First-principles data

Ir3Ni3Ta2 (space group Pmmm, orthorhombic) / r²SCAN / interband ε2 (0.5 eV) 58 / interband ε2 (0.75 eV) 46 / interband ε2 (1 eV) 36 / interband ε2 (1.25 eV) 29 / interband ε2 (1.5 eV) 30 / interband ε2 (2 eV) 40
PdBaAs2 (space group Cmcm, orthorhombic) / r²SCAN / interband ε2 (0.5 eV) 52 / interband ε2 (0.75 eV) 33 / interband ε2 (1 eV) 21 / interband ε2 (1.25 eV) 15 / interband ε2 (1.5 eV) 13 / interband ε2 (2 eV) 8.9
Zn4IrRhGe2 (space group P-6m2, hexagonal) / r²SCAN / interband ε2 (3 eV) 13 / interband ε2 (5 eV) 12
NiAs-type TiSb (space group P63/mmc) / r²SCAN / interband ε2 (3 eV) 14 / interband ε2 (5 eV) 10
CuPtYSi2 (space group P4/nmm, tetragonal) / r²SCAN / interband ε2 (3 eV) 11 / interband ε2 (5 eV) 7.9
AlIrCrV (space group F-43m, cubic) / r²SCAN / interband ε2 (0.5 eV) 27 / interband ε2 (0.75 eV) 26 / interband ε2 (1 eV) 20 / interband ε2 (1.25 eV) 14 / interband ε2 (1.5 eV) 11 / interband ε2 (2 eV) 21
Ir6WNb (space group P4/mmm, tetragonal) / r²SCAN / interband ε2 (3 eV) 35 / interband ε2 (5 eV) 14
AlZn2Pt2PdHf3 (space group Amm2, orthorhombic) / r²SCAN / interband ε2 (3 eV) 13 / interband ε2 (5 eV) 10
In2ZnLa8 (space group C2/m, monoclinic) / r²SCAN / interband ε2 (0.5 eV) 82 / interband ε2 (0.75 eV) 55 / interband ε2 (1 eV) 43 / interband ε2 (1.25 eV) 39 / interband ε2 (1.5 eV) 34 / interband ε2 (2 eV) 24
Sn3NiSr (space group I4mm, tetragonal) / r²SCAN / interband ε2 (3 eV) 13 / interband ε2 (5 eV) 6.3
ZnPd2MgSc4 (space group R-3m, rhombohedral) / r²SCAN / interband ε2 (0.5 eV) 107 / interband ε2 (0.75 eV) 39 / interband ε2 (1 eV) 16 / interband ε2 (1.25 eV) 11 / interband ε2 (1.5 eV) 10 / interband ε2 (2 eV) 6.7
NiCeSi (space group I4_1md, tetragonal) / r²SCAN / interband ε2 (3 eV) 9.0 / interband ε2 (5 eV) 7.6
CuMnHf2 (space group P4/mmm, tetragonal) / r²SCAN / interband ε2 (3 eV) 10 / interband ε2 (5 eV) 11
Ni2Ti2Sb (space group P4/mbm, tetragonal) / r²SCAN / interband ε2 (0.5 eV) 55 / interband ε2 (0.75 eV) 56 / interband ε2 (1 eV) 42 / interband ε2 (1.25 eV) 31 / interband ε2 (1.5 eV) 33 / interband ε2 (2 eV) 32
AuRh5Y6 (space group Cmmm, orthorhombic) / r²SCAN / interband ε2 (0.5 eV) 86 / interband ε2 (0.75 eV) 39 / interband ε2 (1 eV) 25 / interband ε2 (1.25 eV) 19 / interband ε2 (1.5 eV) 14 / interband ε2 (2 eV) 8.7
RuMnSi2 (space group Pmma, orthorhombic) / r²SCAN / interband ε2 (3 eV) 16 / interband ε2 (5 eV) 6.2